DFT results

BiSbSe₃ (Cm) by r2SCAN => energy relative to the ordered P21/m structure -2.920 meV per atom
SnPTe₃ (Pm), Pm site ordering, fraction of unlike pairs = 50% by PET-OMAD-S (machine-learned potential) => energy relative to the ordered P21/m structure 11.25 meV per atom
CdSnSTe (R3m) by HSE06 (remark: doubtful: it includes the strain energy of another functional's geometry) => energy relative to the ordered P21/m structure -1.461 meV per atom
AgAuS (P1), P1 order with 62% unlike pairs by optB88-vdW (remark: doubtful: it includes the strain energy of another functional's geometry) => energy relative to the ordered P21/m structure -19.44 meV per atom
AgNCO (Cm) by rVV10 => energy relative to the ordered P21/m structure 37.79 meV per atom
Mo₂SSe₃ (Cm) by r²SCAN+D3(BJ) => energy relative to the ordered P21/m structure 3.617 meV per atom
TeAsI (Cm), Pm order with 50% unlike pairs by RPA@r²SCAN => energy relative to the ordered P21/m structure 10.51 meV per atom
SbSeCl (Pm) by PET-OMAD-S+D3(BJ) (machine-learned potential) => energy relative to the ordered P21/m structure 153.3 meV per atom
Sc₃AlN₄ (Cmmm) by PBEsol => energy relative to the ordered P21/m structure 17.08 meV per atom
ZrSeTe (P3m1) by PET-OMat-S (machine-learned potential) (remark: doubtful: it includes the strain energy of another functional's geometry) => energy relative to the ordered P21/m structure 0.079 meV per atom